First-principles data

## Hf3UC4 [Cmmm], (2 0 1) slab
r2SCAN results
work function Φ: 3.10 eV

## ordered NiGa0.5Al0.5 [Fm-3m], (2 1 1) slab, spin-paired calculation
r2SCAN results
work function Φ: 4.61 eV

## Cu2BaSi2 [I4/mmm], (1 0 3) slab
r2SCAN results
work function Φ: 2.57 eV

## NiTiB2 [Cmcm], (1 3 1) slab, spin-paired calculation
r2SCAN results
work function Φ: 4.75 eV